* the gas-phase ligand exchange ZrF4 + GeH4 → ZrHF3 + GeH3F: ωB97X-D3(BJ) Zr–H internuclear separation for the new bond in the first-listed product 1.85 angstrom, Zr–H Mayer bond order in the first product (new bond) 0.97, Hirshfeld stockholder charge on the first product's zirconium atom 0.95 e, r_Ge–F (new bond in product 2) 1.75 angstrom, Mayer bond index for the Ge-F bond formed in the second product 0.92, q(Ge) (Hirshfeld, second product) 0.41 e